Calculated properties

Within r²SCAN+rVV10, amorphous Al54Y32Sr14 oxynitride with 12% N (remark: a learned potential made the glass; this method failed its lab check; its conductivities tend to be low) is found to have a thermal conductivity at 100 K from Allen-Feldman theory of 0.425 W/m-K, a thermal conductivity at 150 K from Allen-Feldman theory of 0.595 W/m-K, a thermal conductivity at 200 K from Allen-Feldman theory of 0.717 W/m-K, a thermal conductivity at 250 K from Allen-Feldman theory of 0.805 W/m-K, a thermal conductivity at 400 K from Allen-Feldman theory of 0.947 W/m-K and a thermal conductivity at 500 K from Allen-Feldman theory of 0.992 W/m-K. non-crystalline AlMgON (34.2 at.% Al, 8.5 at.% Mg, 52.1 at.% O and 5.2 at.% N) was studied in r²SCAN+rVV10 (remark: a learned potential made the glass; this method failed its lab check; its conductivities tend to be low), where its thermal conductivity at 600 K from Allen-Feldman theory equals 1.81 W/m-K. Within r²SCAN+rVV10, non-crystalline zinc tin gallium oxide (Zn₀.₇₆Sn₀.₁₈Ga₀.₀₆O₁.₂₁) (remark: a learned potential made the glass; this method failed its lab check; its conductivities tend to be low) is found to have a thermal conductivity at 600 K from Allen-Feldman theory of 0.873 W/m-K. Within r²SCAN+rVV10, non-crystalline S-Ge (41 at.% Ge, balance S) (remark: a learned potential made the glass; this method failed its lab check; its conductivities tend to be low) is found to have a thermal conductivity at 100 K from Allen-Feldman theory of 0.180 W/m-K, a thermal conductivity at 150 K from Allen-Feldman theory of 0.203 W/m-K, a thermal conductivity at 200 K from Allen-Feldman theory of 0.215 W/m-K, a thermal conductivity at 250 K from Allen-Feldman theory of 0.222 W/m-K, a thermal conductivity at 400 K from Allen-Feldman theory of 0.230 W/m-K and a thermal conductivity at 500 K from Allen-Feldman theory of 0.233 W/m-K. Within r²SCAN+rVV10, non-crystalline silicon aluminum boron phosphorus oxide (Al/(Si+Al+B+P) = 0.2, B/(Si+Al+B+P) = 0.12, P/(Si+Al+B+P) = 0.06) (remark: a learned potential made the glass; this method failed its lab check; its conductivities tend to be low) is found to have a thermal conductivity at 600 K from Allen-Feldman theory of 1.06 W/m-K. non-crystalline Se-Te-Ge (30 at.% Te and 23 at.% Ge, balance Se) was studied in r²SCAN+rVV10 (remark: a learned potential made the glass; this method failed its lab check; its conductivities tend to be low), where its thermal conductivity at 100 K from Allen-Feldman theory equals 0.117 W/m-K, its thermal conductivity at 150 K from Allen-Feldman theory equals 0.123 W/m-K, its thermal conductivity at 200 K from Allen-Feldman theory equals 0.125 W/m-K, its thermal conductivity at 250 K from Allen-Feldman theory equals 0.126 W/m-K, its thermal conductivity at 400 K from Allen-Feldman theory equals 0.128 W/m-K and its thermal conductivity at 500 K from Allen-Feldman theory equals 0.128 W/m-K. non-crystalline tantalum bismuth aluminum oxide (Bi/(Ta+Bi+Al) = 0.29, Al/(Ta+Bi+Al) = 0.1) was studied in r²SCAN+rVV10 (remark: a learned potential made the glass; this method failed its lab check; its conductivities tend to be low), where its thermal conductivity at 100 K from Allen-Feldman theory equals 0.312 W/m-K, its thermal conductivity at 150 K from Allen-Feldman theory equals 0.423 W/m-K, its thermal conductivity at 200 K from Allen-Feldman theory equals 0.507 W/m-K, its thermal conductivity at 250 K from Allen-Feldman theory equals 0.569 W/m-K, its thermal conductivity at 400 K from Allen-Feldman theory equals 0.674 W/m-K and its thermal conductivity at 500 K from Allen-Feldman theory equals 0.708 W/m-K. Within r²SCAN+rVV10, non-crystalline hafnium silicon bismuth oxide (Si/(Hf+Si+Bi) = 0.18, Bi/(Hf+Si+Bi) = 0.15) (remark: a learned potential made the glass; this method failed its lab check; its conductivities tend to be low) is found to have a thermal conductivity at 600 K from Allen-Feldman theory of 0.781 W/m-K. non-crystalline IGZO (Zn:Ga:In = 79:13:8) was studied in r²SCAN+rVV10 (remark: a learned potential made the glass; this method failed its lab check; its conductivities tend to be low), where its thermal conductivity at 600 K from Allen-Feldman theory equals 0.840 W/m-K. non-crystalline titanium hafnium yttrium oxide (Hf/(Ti+Hf+Y) = 0.19, Y/(Ti+Hf+Y) = 0.15) was studied in r²SCAN+rVV10 (remark: a learned potential made the glass; this method failed its lab check; its conductivities tend to be low), where its thermal conductivity at 100 K from Allen-Feldman theory equals 0.455 W/m-K, its thermal conductivity at 150 K from Allen-Feldman theory equals 0.670 W/m-K, its thermal conductivity at 200 K from Allen-Feldman theory equals 0.829 W/m-K, its thermal conductivity at 250 K from Allen-Feldman theory equals 0.944 W/m-K, its thermal conductivity at 400 K from Allen-Feldman theory equals 1.13 W/m-K and its thermal conductivity at 500 K from Allen-Feldman theory equals 1.19 W/m-K. non-crystalline titanium barium oxide (Ba/(Ti+Ba) = 0.49) was studied in r²SCAN+rVV10 (remark: a learned potential made the glass; this method failed its lab check; its conductivities tend to be low), where its thermal conductivity at 600 K from Allen-Feldman theory equals 0.621 W/m-K. non-crystalline hafnium barium aluminum oxide (Ba/(Hf+Ba+Al) = 0.18, Al/(Hf+Ba+Al) = 0.16) was studied in r²SCAN+rVV10 (remark: a learned potential made the glass; this method failed its lab check; its conductivities tend to be low), where its thermal conductivity at 100 K from Allen-Feldman theory equals 0.343 W/m-K, its thermal conductivity at 150 K from Allen-Feldman theory equals 0.465 W/m-K, its thermal conductivity at 200 K from Allen-Feldman theory equals 0.558 W/m-K, its thermal conductivity at 250 K from Allen-Feldman theory equals 0.626 W/m-K, its thermal conductivity at 400 K from Allen-Feldman theory equals 0.738 W/m-K and its thermal conductivity at 500 K from Allen-Feldman theory equals 0.773 W/m-K.